three-step thermal Rh ALD on Rh(100) (Rh(acac)(COD) → O3 → H2), doses: 10 Pa for 2 s then 100 Pa for 10 s then 100 Pa for 10 s, with 5 s purges, acac: acetylacetonate, cod: 1,5-cyclooctadiene by a mean-field microkinetic model on rev-vdW-DF2 (worse than guessing on published processes) (remark: this model missed its lab check; the model has no sink for the precursor's carbon, so any that stays limits growth; saturation is unsure, as dense layers rebuild the surface; self-limited growth) → net growth per cycle of rhodium at a deposition temperature of 200 °C 1.3 atoms/nm², net growth per cycle of rhodium at a deposition temperature of 300 °C 1.1 atoms/nm², net growth per cycle of rhodium at a deposition temperature of 400 °C 1.0 atoms/nm²
amorphous In2O3, O atom (bonded to 3 In; 3.00 Å from the defect) at an O vacancy holding two H (charge 0; as two H on metals; the missing O was bonded to 4 In; nearest metals In at 2.1 Å, In at 2.2 Å, In at 2.4 Å, In at 2.9 Å and In at 3.9 Å) by LAK on r2SCAN geometries (remark: such values missed their lab check; a learned potential made the glass) → ¹⁷O quadrupolar coupling constant C_Q 3.48 MHz
α-cristobalite SiO2(101) surface with 4.9 single silanol groups/nm², reaction Si-O-H* + SiCl4 → Si-O-SiCl3* + HCl (next cycle's ligand exchange; following O-H* + SiCl4 → O-SiCl3* + HCl and then O-SiCl3* + H2O → O-SiCl2(OH)* + HCl and then O-SiCl2(OH)* + H2O → O-SiCl(OH)2* + HCl and then O-SiCl(OH)2* + H2O → O-Si(OH)3* + HCl; the grafted Si is bonded to one O of the surface), in-plane supercell area of 1.63 nm² by HSE06-D3(BJ)//r2SCAN+rVV10 with a ωB97M-V cluster correction (remark: r2SCAN+rVV10 missed its lab check on barriers; a higher saddle may lie on the way) → energy barrier relative to the adsorbed reactants 0.97 eV, energy of the transition state with respect to the infinitely separated reactants 0.46 eV, reverse barrier height measured from the adsorbed product state 1.09 eV, overall activation energy (maximum energy increase from any state to any later state, including desorption) 0.97 eV
zinc and titanium co-doped AlN, hexagonal BN-like polymorph with planarity enforced, 16.7% and 16.7% of cation sites respectively, Al32Zn8Ti8N48 SQS supercell, one configuration, coherent with wurtzite (0001) at -2% biaxial strain by DFT-LDA (remark: not checked against measurements) → lattice parameter a 3.080 Å, lattice constant c 4.575 Å
amorphous Ga2O3, O atom (bonded to 3 Ga; 3.01 Å from the defect) at an O vacancy (charge 0; the missing O was bonded to 3 Ga; nearest metals Ga at 1.4 Å, Ga at 1.5 Å, Ga at 2.8 Å, Ga at 3.2 Å and Ga at 3.3 Å) by r2SCAN meta-GGA (remark: not checked against measurements; a learned potential made the glass; with the core hole its sign may differ) → O 1s binding energy shift without final-state effects, relative to the O average in the defect-free film -0.67 eV, O 1s binding energy shift in the initial-state approximation, relative to the same atom without the defect 0.08 eV
solid Al3(CH2SiMe3)6H3 (CH2SiMe3 has SMILES C[Si](C)(C)[CH2-]), molecular crystal, space group P21/c, 4 formula units per primitive cell, an ordered model of a disordered crystal by rev-vdW-DF2 → dens. 0.976 g/cm³, cell edge length parallel to the unique axis 18.999 Å
non-crystalline Ga-Zn oxide of metal composition Ga:Zn = 2:1, Ga atom (bonded to 4 O at 1.82 to 1.90 Å) (the 3rd highest in coupling of 4 such), no defects, quench #7 by r2SCAN meta-GGA (remark: such values missed their lab check; a learned potential made the glass) → ⁷¹Ga QCC (C_Q) 13.0 MHz, EFG tensor asymmetry 0.54
non-crystalline In-Zn oxide of metal composition In:Zn = 5:1, O atom (neighbours Zn at 1.93 Å (which has 4 O), In at 2.12 Å (6 O), In at 2.15 Å (6 O), Zn at 2.16 Å (5 O)), pristine, quenched model 7, 1 eV broadening, energies calibrated against the measured ZnO peak by LAK with a full core hole on r2SCAN geometries (remark: not checked against measurements; a learned potential made the glass) → X-ray absorption cross-section σ at O K-edge peak 1 of 3 0.93 Mb, X-ray absorption cross-section σ at the 2nd of 3 O K-edge peaks 0.70 Mb, photoabsorption cross-section σ at the 3rd of 3 O K-edge peaks 0.71 Mb
amorphous In-Ga-Zn-O (In:Ga:Zn = 1:4:1), O atom (bonded to 1 In, 1 Ga and 1 Zn at 1.84 to 2.26 Å), no defects, quench #5 by r2SCAN meta-GGA (remark: such values missed their lab check; a learned potential made the glass) → ¹⁷O quadrupolar coupling constant C_Q 5.15 MHz, EFG tensor asymmetry 0.39
amorphous In-Ga oxide (In:Ga = 1:2), O atom (bonded to 1 In and 2 Ga at 1.90 to 2.18 Å), defect-free, quenched sample 7 by HSE06 on r2SCAN geometries (remark: such values missed their lab check; a learned potential made the glass) → ¹⁷O quadrupolar coupling constant C_Q -3.70 MHz
zircon-type hafnium silicate, N at the O position next to P at the Si position, charge -2, atom: N with 1 P at 1.56 Å and 2 Hf at 2.11 to 2.14 Å, part of the defect by HSE06 ΔSCF on r2SCAN geometries (remark: such values missed their lab check) → ΔEB(N 1s) relative to N_O (q = -1) 0.25 eV
diffusion of the pair of substitutional Si and a vacancy on Al sites along the Σ5 (210)[001] symmetric tilt grain boundary in L12 Al3Sc by r2SCAN meta-GGA (remark: not checked against measurements) → Em along [001] 1.24 eV, Em along [1-20] 1.24 eV, minimum migration barrier over directions, relative to the bulk value 0.07 eV, migration barrier in the easiest direction minus the bulk's, plus the segregation energy -1.22 eV